Calculated properties

We ran r2SCAN+rVV10 on chalcostibite-type CuSbSe₂ (001) (outermost layer CuSe, subsurface Se, from the bulk band edges) and found that its VBM depth below vacuum is 5.48 eV. Experimentally, CuSbSe2 (Pnma) has an ionisation energy of 4.88 eV (hydrazine solution-processed film).
When CaIr₂Si₂ (001) (I4/mmm) (outermost layer Ca, subsurface Si) is calculated with r2SCAN meta-GGA, the workfunction is 2.53 eV.